Computed values

compound  space group  case  functional  remark  result  experimental value
WMoO4  Pc  on the lattice of HfWO4  PBEsol  -  density of states within about 0.4 eV of the Fermi level 0.695 states/eV per atom  -
AlInO3  R3m  -  SevenNet-l3i5+D3(BJ) (machine-learned potential)  without LO-TO splitting  highest zone-center phonon 643 cm-1  -
Sn4Pb2S3Se3  P2/m  -1.6% biaxial strain in the (001) plane  PBE  -  calculated band gap 0.0 eV  -
HgCo5O6  P3m1  at 8 GPa  MACE-MPA-0 (machine-learned potential)  -  volume 12 Å³/atom  -
WNb2CN2  P3m1  +0.8% uniaxial strain along [0001]  SevenNet-0 (machine-learned potential)  -  energy relative to the unstrained cell 0.991 meV/atom; uniaxial stress, positive in tension 3.583 GPa  -
Ru2Nb3Ta3C4  P-3m1  +2% uniaxial strain along [1-100], other dimensions held  MACE-MPA-0 (machine-learned potential)  -  energy relative to the unstrained cell 6.754 meV/atom; uniaxial stress, positive in tension 8.142 GPa  -
GaScO3  R3c  -1% biaxial strain in the (0001) plane  PBEsol  -  energy relative to the unstrained cell 2.612 meV/atom; mean in-plane stress, positive in tension -3.930 GPa  -
AgBiCl4  -  sheet  r2SCAN  -  electron affinity 4.4 eV  -
WSSe  -  nanosheet, -0.75% biaxial strain in its plane  PBEsol  without LO-TO splitting  highest zone-center phonon 422 cm-1  -
GaIn3Te4  I422  +1.5% biaxial strain in the (110) plane  r2SCAN  -  strain normal to the (110) plane -0.913 %  -
chalcopyrite ZnGeP2  I-42d  +0.5% uniaxial strain along [001]  PBEsol  -  hole mass (harmonic mean over directions) 0.220 m_e; energy relative to the unstrained cell 0.132 meV/atom; uniaxial stress, positive in tension 0.464 GPa  unstrained ZnGeP2 (I-42d): hole mass 0.5 m_e (260 to 430 K, transport)
VHf2TaC2  Cm  -  r2SCAN  -  density of states within about 0.2 eV of the Fermi level 0.558 states/eV per atom  -